We ran HSE06 on Pb5SSeTe3 (R3m) and found that its calculated smallest direct gap is 1.591 eV.